Within HSE06, the neutral V_Hf defect (15-fold site) in Hf-Ir-Ni compound Hf5IrNi2 (Fmmm) (32-atom host supercell, chemical potentials taken from the elemental phases) (remark: doubtful: it includes the strain energy of another functional's geometry) is found to have a defect formation energy of 2.70 eV. LaY5C3Se3 (Cm) was studied in PET-OMat-S (machine-learned potential), where its shear modulus (Hill average) equals 60.00 GPa, its Young's modulus (Hill average) equals 147.5 GPa, its highest zone-centre vibration of the computed cell equals 425.9 cm⁻¹, its energy of mixing from Y2CSe and La2CSe in the R-3m structure equals 15.25 meV/atom, its Poisson's ratio (Hill average) equals 0.229 and its longitudinal speed of sound in a polycrystal equals 5.497 km/s.